Task: estimate the MACE-MPA-0 (machine-learned potential) result for Sr2MgAl7 (P-4m2).
Answer: frequency of the lowest Γ-point optical mode (negative values denote imaginary frequencies) 66.91 cm-1

Task: estimate the DFT-PBEsol result for CuGaSnSe4 (I-4, No. 82).
Answer: orientationally averaged effective hole mass (harmonic average) 0.151 mₑ